## amorphous HfO2 surface with 6.7 F atoms per nm², reaction [C4H9S]* + MoO2Cl2 → Cl* + [C4H9S]MoO2Cl at a full inhibitor layer of butanethiol (bound by BuSH + F* → C4H9S* + HF; 4.2 per nm²), less one molecule per cell,, surface cell area 1.19 nm²
optB88-vdW//r2SCAN+rVV10 results
remark: not checked against measurements; from a constrained structure, not a true saddle; one patch of a glass that a learned potential made; the slab has a lower form; the true top may be higher
transition-state energy (relative to the separated reactants): -0.42 eV
activation barrier (from the adsorbed state): 0.67 eV

## TiN(111), with a full layer of O in the places of the next N, and H on one O in three, reaction O-H* + Ru(cymene)(chd) → O-Ru(cymene)(chd·H)* (Ru(cymene)(chd) = (1,3-cyclohexadiene)(p-cymene)ruthenium), 0.93 nm² cell, gas at 10 Pa
transition-state theory on rev-vdW-DF2//r2SCAN+rVV10 results
remark: this method missed its lab check on sticking probabilities; a higher saddle may lie on the way; crowded by its periodic images; the product can fall back, so it assumes a further step that takes 1 s
log10 of the net rate per site in s⁻¹, ignoring competing reactions (150 °C): -10.3
log10 of the net rate per site in s⁻¹, ignoring competing reactions (250 °C): -11.2
log10 of the net rate per site in s⁻¹, ignoring competing reactions (350 °C): -11.8
log10 of the net rate per site in s⁻¹, ignoring competing reactions (450 °C): -12.2